First-principles data

gaseous Zr(OMe)4(PH3)⁻, doublet, anion of: tetramethoxo(phosphine)zirconium
functional: ωB97X-D3(BJ)
remark: the ion is at best metastable
Hirshfeld atomic charge of Zr: 0.58 e
lowest Hirshfeld group charge among the methoxy ligands: -0.36 e
most positive Hirshfeld partial charge on a single methoxide ligand: -0.35 e
q_Hirshfeld(PH3): -0.16 e
Hirshfeld ρs(Zr): 0.42
lowest sum of Hirshfeld atomic spin populations over one methoxido ligand: 0.01